Simulation summary

Within r2SCAN+rVV10, 16-formula-unit rock-salt MgO supercell with 2 Hf_Mg and 2 V_Mg (lowest-energy config. found, stress = 0, SG C2/m) (remark: not checked against measurements) is found to have an average bond length d_av of Mg of 2.091 Å, a shortest Mg–ligand distance of 1.989 Å, a Mg-site ECoN of 5.8, a maximum Mg displacement from the ideal position of 0.15 Å, an average bond length d_av of Hf of 2.079 Å and a shortest Hf–ligand distance of 1.983 Å.